an intermediate of the gas-phase ligand exchange Rh(CH2CHCH2)(CO)2 + GeH4 → RhH(CO)2 + GeH3CH2CHCH2, singlet, whose only reacting bonds are the old Rh-C and the new Rh-H by PBE0-D3(BJ)//ωB97X-D3(BJ) (remark: not checked against measurements) => 298 K enthalpy referenced to the isolated reactants -21.2 kJ mol⁻¹
C-type yttrium oxide, F at the O position, N↑ − N↓ equivalent to 1 μB at q = 0 and 0 μB at q = -1, higher-lying local minimum at q = -1 by r2SCAN (remark: a lower electronic state was found; one charge would lose its carrier to a band; such values missed their lab check) => lattice relaxation energy in charge state 0, starting from the relaxed structure of charge state -1 0.80 eV, Huang–Rhys factor S for relaxation in charge state 0 from the geometry of charge state -1 19, energy of the effective phonon mode at charge 0, 1D configuration coordinate for the 0/-1 transition 33 meV, lattice relaxation energy in charge state -1, starting from the relaxed structure of charge state 0 0.58 eV, Huang–Rhys factor S for relaxation in charge state -1 from the geometry of charge state 0 14, energy of the effective phonon mode at charge -1, 1D configuration coordinate for the 0/-1 transition 29 meV
zinc-blende ZnS(110), with one H2S for each top Zn, a third of them split into SH and H, Zn atom (in C2H5Zn; bonded to C, and to 3 S of the surface) of the adsorbed product of the step S-H* + ZnEt2 → S-ZnEt* + C2H6, coverage 0.82 per nm² by r2SCAN on r2SCAN+rVV10 geometries (remark: the surface is metastable, as it has a lower form; the product may have lower forms) => ground-state Bader charge of Zn 0.86 e, Bader charge on core-ionised Zn, counting the hole's positive charge 1.37 e, number of electrons gained by the adsorbate on core-hole formation from Bader analysis, which overestimates the charge transfer 0.34
polar orthorhombic (Pca21) ZrO2 with La on 6.25% of the cation sites and compensating vacancies on 1.56% of the O sites, (111) film at +2% biaxial strain, one quasi-random Zr30La2O63 cell, uniform polarization reversal with oxygen crossing the cation planes, through Pbcm by PBEsol (remark: not checked against measurements) => ferroelectric switching barrier 135.9 meV per formula unit, energy of the polarization-reversed state with respect to the starting state, for a fixed dopant arrangement -0.9 meV per formula unit, c-axis spontaneous polarization, half the polarization change on switching 70.0 μC/cm2
zinc-blende SiGe, Mn at the Si position, an ordered alloy, charge -2, spin 5/2, about Td symmetry, nucleus: Si with 4 Ge at 2.37 to 2.41 Å, 3.94 Å from the atom with the most spin, mean of 12 alike by PBEsol on HSE06 geometries (remark: the isotropic part lacks core polarization) => ²⁹Si isotropic hyperfine coupling constant -5.56 MHz, anisotropic part b of the silicon-29 hyperfine interaction (where A∥ = a + 2b) -0.35 MHz
gold (No. 225), vacancy-mediated Na diffusion, on the Au sublattice, in a pair with one Au vacancy by r2SCAN => q_Bader(Na) at the transition state 0.81 e, Na magnetic moment at the saddle point 0 μB, V_rel (saddle point) -2.2 Å³, minimum Na-Au distance at the transition state 2.88 angstrom
the reaction CH3CH2I* → CH3CHI* + H* on Ir(111) precovered with 2.9 PF3 per nm², 1.03 nm² cell by harmonic transition-state theory on r2SCAN+rVV10//rev-vdW-DF2 (remark: the same calculation in rev-vdW-DF2 missed its lab check on clean surfaces' barriers; further bonds break past the saddle) => log10(k_1/s⁻¹), forward step, T = 200 °C 3.4, log10(k_1/s⁻¹), forward step, T = 300 °C 4.9, log10(k_1/s⁻¹), forward step, T = 400 °C 6.0
the aqueous cleavage of the Al-As bond of Al(OH)2(H2O)-AsH2 (a cluster model of AlAs) by OH⁻, 3 further explicit waters, etchant at 1 mol/L, hydrolysis by ωB97M-V/C-PCM//B3LYP-D4 (remark: this method missed its lab check; the change with temperature is unreliable; the metal has fewer neighbors than in many solids, so may react far more easily than its film; the metal may hold too few waters; ωB97M-V's barriers on metals are below measured ones) => log10 of the Eyring rate constant per bond (s⁻¹) at 80 °C and 1 M etchant 9.7
single Au adatom at a close-packed step on the Nb(110) surface by transition-state theory on r2SCAN+rVV10 with PBEsol's prefactor (remark: this method missed its lab check on barriers; the program warned about an electronic state; the slab's magnetism may be an artefact) => k_edge per path for hopping along the step foot (T = 25 °C) 220000 s⁻¹, k_edge per path for hopping along the step foot (T = 100 °C) 5.2e+06 s⁻¹, k_edge per path for hopping along the step foot (T = 250 °C) 1.9e+08 s⁻¹, k_edge per path for hopping along the step foot (T = 400 °C) 1.4e+09 s⁻¹
corundum (alumina), C-F pair (C_Al–F_O), charge +3, C1 symmetry, atom: the defect's F, with 3 Al as neighbours by r2SCAN => largest eigenvalue of the on-site force-constant matrix (all other atoms held fixed) 15.1 eV/Å², on-site force constant along the intermediate principal axis (all other atoms fixed) 8.98 eV/Å², smallest eigenvalue of the on-site force-constant matrix with all other atoms held fixed 6.74 eV/Å²
As-substituted zinc blende Al0.75Sc0.25N (4.17% of anion sites), fully relaxed, single Al36Sc12N46As2 SQS by r2SCAN+rVV10 (remark: not checked against measurements) => unit-cell dimension a 4.539 angstrom
4H-silicon carbide (No. 186), Mg-Si pair (Mg_Si–Si_C), 4H polytype, charge +4, Cs symmetry, local vibrational mode: the 2nd highest of 2 found about its light atoms, mostly of atoms other than the defect's Si, in a phonon gap by r2SCAN (remark: further local modes may be missing) => greater of the fractional contributions to the mode kinetic energy from the 2 C neighbours 1.82 Å away from the Si of the defect 0.25, lower of the kinetic energy distribution (KED) fractions for the 2 carbon atoms 1.82 Å from the defect's silicon 0.25, fractional contribution to the mode kinetic energy from a C neighbour 1.97 Å away from the Si of the defect 0.08, fractional contribution to the mode's kinetic energy from one Si neighbor 2.44 Å from the defect Si (top contributor of 2 such neighbors) 0.06, fractional contribution to the mode kinetic energy from the lesser contributor of 2 silicon atoms 2.44 Å from the defect's silicon 0.05, fractional contribution to the mode kinetic energy from a Mg neighbour 2.38 Å away from the Si of the defect 0.03